DFT results

lutetium tungsten oxide LuWO4 (P2/c, monoclinic), (1 1 -1) surface; r2SCAN+U; specific surface energy 0.93 J m-2
intermetallic Th2CuAl(0 0 1) slab (Amm2, orthorhombic); r2SCAN; specific surface energy 1.01 J m-2
SrLaMgTaO6(1 1 -3) slab (Pc, monoclinic); r2SCAN; specific surface energy 1.39 J m-2
Cd2Zn2PSeSBr (P2221); r2SCAN; shear elastic modulus 19 GPa; Young's modulus of elasticity 52 GPa